According to DFT-PBEsol, Ru/Pd(2 ML)/W(110) (single adatom, pseudomorphic film) (remark: not checked against measurements; the adatom is metastable, as it's lower once it enters or rearranges the surface; the added element's arrangement is assumed) has a ΔE_hop, easy direction of 0.840 eV and an exchange diffusion barrier with a surface atom of 0.317 eV.

At the r²SCAN+rVV10 level, a single Cu adatom on Rh(110) (remark: this method missed its lab check on barriers; the slab's magnetism may be an artefact) shows a ΔE_hop, easy direction of 0.492 eV, an activation energy for surface diffusion by hopping, second-lowest-barrier direction of 1.261 eV and an exchange diffusion barrier with a surface atom of 0.877 eV.